the gas-phase protolysis YCp3 + HI → YCp2I + CpH
functional: ωB97M-V//ωB97X-D3(BJ)
remark: this method missed its lab check on activation energies
activation enthalpy at 298 K (from separated reactants, singlet path): 2.4 kJ/mol

gas-phase formation of SnI2 and HCl from SnClI and HI by protonolysis
functional: ωB97M-V//ωB97X-D3(BJ)
remark: this method missed its lab check on activation energies
activation enthalpy at 298 K (from separated reactants, singlet path): -5.3 kJ/mol

gas-phase abstraction reaction (EtCp)Rh(CO)2 + NH2 → Rh(cyclo[C(CHCH3)CHCHCHCH])(CO)2 + NH3
functional: PW6B95-D3(BJ)//ωB97X-D3(BJ)
remark: the same calculation in ωB97M-V missed its lab check on activation energies
activation enthalpy at 298 K (from separated reactants, doublet path): 11.1 kJ/mol

gas-phase formation of Mo(OOH)Cl3 and HCl from MoCl4 and H2O2 by protonolysis
functional: PW6B95-D3(BJ)//ωB97X-D3(BJ)
remark: the same calculation in ωB97M-V missed its lab check on activation energies
activation enthalpy at 298 K (from separated reactants, triplet path): 8.0 kJ/mol

gas-phase ligand-exchange reaction SiH3N(CH3)2 + TiCl4 → SiH2ClN(CH3)2 + TiHCl3
functional: r2SCAN-D4//ωB97X-D3(BJ)
remark: not checked against measurements; the saddle lies below the separated products
activation enthalpy at 298 K (from separated reactants, singlet path): 48.5 kJ/mol

Si(CH2)(CH3)3 + CH4 abstraction channel of the gas-phase Si(CH3)4 + CH3 reaction
functional: CCSD(T)//ωB97X-D3(BJ)
remark: the same calculation in ωB97M-V missed its lab check on activation energies
activation enthalpy at 298 K (from separated reactants, doublet path): 52.7 kJ/mol

Br + Ta(CH3)3Cl2 → HBr + Ta(CH2)(CH3)2Cl2 (abstraction, gas phase)
functional: ωB97M-V//ωB97X-D3(BJ)
remark: this method missed its lab check on activation energies; the saddle lies below the separated products
activation enthalpy at 298 K (from separated reactants, doublet path): 41.9 kJ/mol

the gas-phase protolysis BBr3 + (CH3)3CNH2 → BBr2NHC(CH3)3 + HBr
functional: r2SCAN-D4//ωB97X-D3(BJ)
remark: the same calculation in ωB97M-V missed its lab check on activation energies
activation enthalpy at 298 K (from separated reactants, singlet path): -24.5 kJ/mol